Simulation summary

SevenNet-l3i5 (machine-learned potential) run on tetragonal rhodium nickel silicide (RhNiSi2) [#99] (remark: doubtful: it relaxed to a cell whose proportions differ from the given one's by over 8%) finished: bulk modulus B0 = 166 GPa
PBEsol run on rhombohedral potassium molybdenum chloride (KMoCl6) [#148] finished: bulk modulus B0 = 10 GPa
PBEsol run on tetragonal rubidium mercury fluoride (RbHgF) [#129] finished: bulk modulus B0 = 19 GPa
PBEsol run on InGeGaTe3 [P3m1] finished: bulk modulus B0 = 50 GPa
MACE-MPA-0 (machine-learned potential) run on orthorhombic tantalum niobium carbide (Ta2NbC3) [#71] finished: bulk modulus B0 = 368 GPa
PBEsol run on tetragonal W2Mo2Si7Ge [#107] finished: bulk modulus B0 = 221 GPa
GFN1-xTB (tight binding) run on orthorhombic Al6P5As [#21] finished: bulk modulus B0 = 70 GPa
PBEsol run on trigonal Sn3Ge8C [#156] finished: bulk modulus B0 = 62 GPa